We ran Boltzmann transport at a constant relaxation time (r2SCAN's bands fitted to HSE06's, with spin-orbit coupling) on Y2Cl3 in C2/m and found that its hole m*_cond at p = 10²⁰ cm⁻³ and 600 K is 8.22 mₑ, its S (p-type, 10²⁰ cm⁻³, 600 K, constant τ) is 384 μV/K, its n-type power factor anisotropy at 600 K (best-axis peak over worst-axis value at the same doping) is 29.4, its p-type power factor anisotropy at 600 K (best-axis peak over worst-axis value at the same doping) is 14.0, its n-type Nv*K* at 600 K and a carrier density of 10²⁰ cm⁻³ is 1.7 and its Fermi surface complexity factor at 600 K for a hole concentration of 10²⁰ cm⁻³ is 0.4.